Calculated properties

## magnesium scandium chloride MgScCl4 (P-3m1)
r2SCAN+rVV10 results
remark: the magnetic order is undecided
net moment: 0.00 μB per atom

## vanadium germanide VGe (P213)
DFT-r2SCAN results
bulk modulus: 168 GPa

## Sr4NiO5 (C2/m), no spin
r2SCAN+U results
volume: 15.3 Å³ per atom

## Ti2MnIr intermetallic (Fm-3m)
DFT-r2SCAN results
bulk modulus: 226 GPa

## ordered PdSe0.5S0.5 (C2/c)
r2SCAN+rVV10 results
volume: 18.5 Å³ per atom

## zinc molybdenum oxide Zn2MoO5 (Pna21)
DFT-r2SCAN results
energy of formation: -1.86 eV per atom

## vanadium oxide VO (P63/mmc)
r2SCAN+U results
largest atomic moment: 2.11 μB
magnetisation: 0.00 T
lead of parallel spins over the best other order: -507.6 meV per magnetic atom

## cesium iron molybdenum oxide CsFe3Mo2O11 (P321)
r2SCAN+U results
largest atomic moment: 3.85 μB
magnetisation: 0.00 T
lead of parallel spins over the best other order: -188 meV per magnetic atom

## SnSi5 (P2/m)
DFT-r2SCAN results
calculated band gap: 0.00 eV

## LiTlRhMo2O3(PO4)3 (P21/m)
r2SCAN+U results
volume: 12.9 Å³ per atom

## BaIr2O5 (P-1)
DFT-r2SCAN results
volume: 15.3 Å³ per atom

## sodium nickel chloride Na2Ni3Cl8 (R-3m)
r2SCAN+U results
bulk modulus: 33 GPa

## Al2CrO5 (Cmcm)
DFT-HSE06 results
largest atomic moment: 1.60 μB
magnetisation: 0.00 T
lead of parallel spins over the best other order: -6 meV per magnetic atom

## GeTaO4 (Imma)
DFT-r2SCAN results
volume: 14.5 Å³ per atom

## B20 FeSi, (110)-oriented surface
DFT-r2SCAN results
surface energy: 2.10 J/m²

## iron molybdenum oxide FeMoO4 (I41md)
r2SCAN+U results
gain of a spin spiral over the lowest collinear order: 4.8 meV per magnetic atom
twist of the spin spiral: 325 ° per nm
period of the spin spiral: 11 Å
angle from collinear of the spiral's nearest spins that turn: 60 °

## V5Ni intermetallic (Cmcm)
DFT-r2SCAN results
net moment: 0.00 μB per atom

## calcium iodide CaI2 (P42/mnm)
r2SCAN+rVV10 results
net moment: 0.00 μB per atom

## gold hafnium oxide Au2HfO5 (P21/c)
DFT-r2SCAN results
volume: 12.9 Å³ per atom

## Ca3Al2As4 (Pnnm)
DFT-HSE06 results
calculated band gap: 1.42 eV

## rubidium iron oxide Rb13Fe17O32 (R3)
r2SCAN+U results
density: 4.00 g/cm³
energy above competing phases: 47 meV/atom
states at Fermi level: 0.20 per eV per atom

## BaZnO (Cmcm)
DFT-r2SCAN results
energy of formation: -1.83 eV per atom

## BaMo2O6 (Cmcm)
DFT-r2SCAN results
volume: 13.9 Å³ per atom

## Ca2Y2MnFeZr2O12 (Cc)
DFT-r2SCAN results
net moment: 0.00 μB per atom

## CuO (C2/c)
r2SCAN+U+rVV10 results
shear modulus: 59 GPa
Young's modulus: 155 GPa

## strontium hafnium selenide SrHfSe3 (Cmcm)
DD-r2SCANH with spin-orbit coupling results
calculated band gap: 1.10 eV

## iron titanium oxide Fe4Ti3O12 (C2/m)
r2SCAN+U results
bulk modulus: 176 GPa

## Hf2TaWTc3Zn (P4mm)
DFT-r2SCAN results
shear modulus: 108 GPa
Young's modulus: 275 GPa

## Zr2W3N6 (P63/mcm)
r2SCAN+rVV10 results
largest atomic moment: 0.27 μB
magnetisation: 0.00 T
size of the spin polarisation at Fermi level: 0.00 %
lead of parallel spins over the best other order: -18.9 meV per magnetic atom

## FeP3N6 (Pna21)
r2SCAN+rVV10 results
density: 3.43 g/cm³
energy above competing phases: -23 meV/atom
cohesive energy: 4.87 eV/atom

## Ti5Mn7Sn4 (P-43m), (310) surface
DFT-r2SCAN results
surface energy: 1.53 J/m²

## copper cobalt indium oxide CuCoInO4 (P4122)
r2SCAN+U results
energy of formation: -1.25 eV per atom